- OH-terminated α-cristobalite SiO<sub>2</sub>(101) with 4.9 single Si-OH groups per nm², gain peak (mostly the O-H stretch of hydrogen-bonded OH bonded to Si; the lower in wavenumber of 2 such) in the infrared difference spectrum (after less before, reacting groups only, field normal to the surface, 20 cm-1 line width) of the step O-H* + SiMe3(OMe) → O-SiMe2(OMe)* + CH4, simulation cell of 1.6 nm²: r2SCAN+rVV10 (remark: such values missed their lab check in r2SCAN+rVV10; the product may have lower forms) harmonic wavenumber 3427 cm-1
- HfO<sub>2</sub> (Pca2<sub>1</sub>), O–Ti complex (O<sub>i</sub>–Ti<sub>Hf</sub>), charge 0, at a 3-fold site of O, C1 symmetry, local vibrational mode: the only one, mainly a stretch of O-O: r²SCAN (remark: its lab check passed, but had no case like this; the structure may be metastable in r2SCAN) harmonic wavenumber 951 cm-1, harmonic wavenumber (¹⁸O in place of ¹⁶O at the defect's O) 925 cm-1, harmonic wavenumber (¹⁸O in place of ¹⁶O at an O 1.44 Å from the defect's O) 926 cm-1